Simulation summary

Within r²SCAN, crystalline SiGe (F-43m) containing 6.25 Zn_Si impurities per hundred Si sites (1.5×10²¹ cm⁻³) (ordered alloy, periodic array of neutral dopants, at the undoped r2SCAN lattice) (remark: the same calculation in HSE06 missed its lab check) is found to have a SOC-induced change in optical effective mass (undoped host, rigid bands, same hole concentration) of 3 %. rutile GeO2 (P42/mnm) with F on 2.08% of the O sites (1.5×10²¹ cm⁻³) (periodic array of neutral dopants, at the undoped r2SCAN lattice) was studied in r²SCAN (remark: the same calculation in HSE06 missed its lab check), where its [m<sub>opt</sub>(SOC) − m<sub>opt</sub>(no SOC)]/m<sub>opt</sub>(no SOC) for the rigid-band pristine host with the same number of electrons equals 0.0 %. Within r²SCAN, Se-site-doped ZnSe (F-43m) with 6.9×10²⁰ I atoms per cm³ (3.12% of that sublattice) (periodic array of neutral dopants, at the undoped r2SCAN lattice) (remark: the same calculation in HSE06 missed its lab check) is found to have a [m<sub>opt</sub>(SOC) − m<sub>opt</sub>(no SOC)]/m<sub>opt</sub>(no SOC) for the rigid-band pristine host with the same number of electrons of 0.0 %. Within r²SCAN, cubic BN (F-43m) with Se on 3.12% of the N sites (2.7×10²¹ cm⁻³) (periodic array of neutral dopants, at the undoped r2SCAN lattice) (remark: the same calculation in HSE06 missed its lab check) is found to have a [m<sub>opt</sub>(SOC) − m<sub>opt</sub>(no SOC)]/m<sub>opt</sub>(no SOC) for the rigid-band pristine host with the same number of electrons of 0.0 %. AlP (F-43m) with Se on 3.12% of the P sites (7.6×10²⁰ cm⁻³) (periodic array of neutral dopants, at the undoped r2SCAN lattice) was studied in r²SCAN (remark: the same calculation in HSE06 missed its lab check), where its [m<sub>opt</sub>(SOC) − m<sub>opt</sub>(no SOC)]/m<sub>opt</sub>(no SOC) for the rigid-band pristine host with the same number of electrons equals 0.0 %. tungsten-doped anatase TiO<sub>2</sub> (I41/amd), 6.25% Ti-site substitution, 1.8×10²¹ cm⁻³ (periodic array of neutral dopants, at the undoped r2SCAN lattice) was studied in r²SCAN (remark: the same calculation in HSE06 missed its lab check), where its [m<sub>opt</sub>(SOC) − m<sub>opt</sub>(no SOC)]/m<sub>opt</sub>(no SOC) for the rigid-band pristine host with the same number of electrons equals 0.0 %. Within r²SCAN, Zn<sub>2</sub>SnO<sub>4</sub> (P<sub>4122</sub>) with 25% of the Sn sites occupied by Sb (3.1×10²¹ cm⁻³) (periodic array of neutral dopants, at the undoped r2SCAN lattice) (remark: the same calculation in HSE06 missed its lab check) is found to have a [m<sub>opt</sub>(SOC) − m<sub>opt</sub>(no SOC)]/m<sub>opt</sub>(no SOC) for the rigid-band pristine host with the same number of electrons of 0.0 %. AlAs (F-43m) with S on 6.25% of the As sites (1.4×10²¹ cm⁻³) (periodic array of neutral dopants, at the undoped r2SCAN lattice) was studied in r²SCAN (remark: the same calculation in HSE06 missed its lab check), where its [m<sub>opt</sub>(SOC) − m<sub>opt</sub>(no SOC)]/m<sub>opt</sub>(no SOC) for the rigid-band pristine host with the same number of electrons equals 0.0 %. Within r²SCAN, MgZnO<sub>2</sub> (Pmc2₁) with 3.12% F substitution for O (1.3×10²¹ cm⁻³) (ordered alloy, periodic array of neutral dopants, site beside 2 Mg and 2 Zn, at the undoped r2SCAN lattice, site symmetry m) (remark: the same calculation in HSE06 missed its lab check; another form is close in energy, and other methods may prefer it) is found to have a [m<sub>opt</sub>(SOC) − m<sub>opt</sub>(no SOC)]/m<sub>opt</sub>(no SOC) for the rigid-band pristine host with the same number of electrons of 0.0 %.